Simulation summary

Calculations on the Va_Ga–Se_As center in gallium monoarsenide (GaAs) (charge 0, spin 1, about Cs symmetry, nucleus: As with 3 Ga at 2.44 to 2.46 Å, with the most spin, mean of 2 alike) with HSE06 (remark: the ground state is unsure) yield a ⁷⁵As nuclear quadrupole coupling constant of 85.1 MHz, an electric field gradient asymmetry parameter of 0.21, a Voronoi spin population of the atom of 0.469 electrons, a site-projected net spin of s character (PAW sphere) of 0.020 electrons and a site-projected net spin of p character (PAW sphere) of 0.234 electrons.